* Si(100)-(2×1), with one Cl on each dimer atom, F atom (bonded to Si of the surface; 1.4 Å below the adsorbate-free surface's top heavy atom) of reacted XeF2 (split into Xe (with no bond to the surface) and 2 × F (on Si)), coverage 0.85 per nm²: r²SCAN+rVV10 (remark: other products may be lower) length of the F-Si bond to the substrate 1.62 Å
* α-quartz silica, As-F pair (As_Si–F_O), defect charge 0, C1 point symmetry: HSE06 at r²SCAN's lattice F-Si bond distance at the defect site 1.569 Å